Computed values

| Crystal | Symmetry | Case | Functional | Remark | Result |
|---|---|---|---|---|---|
| monoclinic Sr3Al2P4 | C2/c | - | r²SCAN | - | formation energy relative to the convex hull 0.0 meV atom⁻¹; cohesive energy (E_coh) 4.09 eV per atom; ρ_calc 3.26 g/cc |
| triclinic SrSbS2F | P-1 | Tb_Sr, site 2i at 0.23 0.48 0.11, in the growth that favours it most | r²SCAN+rVV10 with HSE06 band edges | further charges may be stable | midgap formation energy -0.61 eV |
| hexagonal ordered W0.25Mo0.75Se2 | P-6m2 | V_W^{0}, W-rich | r²SCAN+rVV10 | - | unrelaxed defect formation energy 5.58 eV |
| tetragonal YPd2Si2 | I4/mmm | (001) facet, top layer a half-occupied layer of Si, then Y and, on the other side, top layer a half-occupied layer of Si, then 2 Pd | r²SCAN | - | surface energy averaged over both terminations 1.62 J/m2; average tensile surface stress (τ_11 + τ_22)/2 1.3 N/m |
| CuBSe2 | Pna21 | As on Se's site, site 4a at 0.11 0.14 0.61 | r²SCAN with HSE06 band edges | - | (-/0) level relative to the valence band maximum 0.15 eV; (-/0) level's depth below the conduction band minimum 2.45 eV |
| inverse perovskite Ba3PbO | Pm-3m | (100) surface, ending in half a plane of Ba2O over BaPb | r²SCAN+rVV10 | - | perpendicular relaxation of the outermost barium atoms away from the slab's central plane -0.22 angstrom; perpendicular relaxation of the outermost oxygen atoms away from the slab's central plane -0.30 angstrom |
| YNi3Al9 | R32 | (10-10) surface, ending in Al over Y2Ni6Al16 | r²SCAN | - | surface formation energy 1.61 J/m2 |
| Ag3SbSe4 | Pmn21 | Sb on Se's site, site 4b at 0.25 0.62 0.5, in the growth that favours it most | r²SCAN+rVV10 with HSE06 band edges | - | ΔE_f(q = +1) with the Fermi energy at the VBM 1.22 eV; ΔE_f(q = -1) with the Fermi energy at the VBM 1.95 eV |